At the r2SCAN+rVV10 with HSE06 band edges level, a Bi(01-12) contact to NbRuSb(110) (remark: this method failed a lab check: a barrier's change between two metals on one substrate) shows an electron Schottky barrier of 0.294 eV and a hole Schottky barrier of 0.699 eV.
At the r2SCAN+rVV10 level, MoP(10-10) on a Mg2Ge(111) substrate (remark: this method failed a lab check: work of separation) shows a separation work of 1.15 J/m^2.
At the r2SCAN+rVV10 level, LaYO3(100) on a tetragonal GeO2(100) substrate shows a separation work of 1.59 J/m^2, a shortest film–substrate distance of 1.82 Å and a potential step due to the interface dipole of -2.86 eV.
At the r2SCAN+rVV10 level, I41/amd Sn(100) on Pm-3m ScPt3(111) shows a separation work of 2.46 J/m^2, a shortest film–substrate distance of 2.60 Å and a ΔΦ (Sn relative to ScPt3) of -0.741 eV.
At the r2SCAN+rVV10 with HSE06 band edges level, AgI(100)/TaON(11-1) shows a valence band offset ΔEv (positive if lower in TaON) of 1.63 eV and a conduction band offset ΔEc (positive if lower in TaON) of 0.828 eV.
At the r2SCAN+rVV10 level, TaNi2(001) on a Mg3Nb6O11(01-12) substrate (remark: this method failed a lab check: work of separation) shows a separation work of 2.47 J/m^2.
At the r2SCAN+rVV10 level, Sb(0001) on a Pt3Si(11-1) substrate shows a separation work of 1.60 J/m^2, a shortest film–substrate distance of 2.53 Å and a ΔΦ (Sb relative to Pt3Si) of -1.31 eV.
According to r2SCAN+rVV10, MoO3(100) on a Cu2ZnSiS4(010) substrate has a separation work of 0.248 J/m^2, a shortest film–substrate distance of 2.95 Å and a potential step due to the interface dipole of 0.998 eV.
According to r2SCAN+rVV10, Fm-3m Co(111) on Pnnm OsSb2(110), fit 3 has a shortest film–substrate distance of 2.43 Å and a potential step due to the interface dipole of 0.968 eV.
At the r2SCAN+rVV10 level, MoC(10-10) on an Au(100) substrate, fit 3 shows a separation work of 2.87 J/m^2, a shortest film–substrate distance of 2.19 Å and a ΔΦ (MoC relative to Au) of 0.152 eV.
At the r2SCAN+rVV10 with HSE06 band edges level, Rb2SnCl6(110)/SrTiO3(110) shows a valence band offset ΔEv (positive if lower in SrTiO3) of -1.43 eV and a conduction band offset ΔEc (positive if lower in SrTiO3) of -0.990 eV.
At the r2SCAN+rVV10 with HSE06 band edges level, orthorhombic BaTiO3(100)/Cu2CdGeTe4(001) shows a valence band offset ΔEv (positive if lower in Cu2CdGeTe4) of -2.95 eV and a conduction band offset ΔEc (positive if lower in Cu2CdGeTe4) of 0.0439 eV.